Computed values

Compound  Symmetry  Case  Theory  Remark  Result
KAuSe  Cmcm  Zn substituting for Au, 1 in 8  DFT-HSE06  doubtful: a missing or small moment may come from starting with too little spin, or none  calculated maximum gap around the Fermi energy 2.139 eV; calculated ε(lowest unoccupied) − ε(highest occupied) 0.000 eV
Ti₅AlSb₂  I4/mcm  (101) slab, 6.9 Å film  DFT-r2SCAN  -  N(E) within ~0.2 eV of E_F 1.146 states/eV per atom
V₃Ru  Cmcm  (001) slab, 4.2 Å film  vdW-DF3-opt1  doubtful: it includes the strain energy of another functional's geometry  surface energy γ 3.05 J/m²
Ti₂VSn  P4/mmm  -  PET-OMat-S (machine-learned potential)  -  polycrystalline shear modulus in the Voigt-Reuss-Hill approximation 49.29 GPa; E_Hill 129.4 GPa; c11 152.5 GPa; c12 106.3 GPa; c13 84.11 GPa; c33 183.7 GPa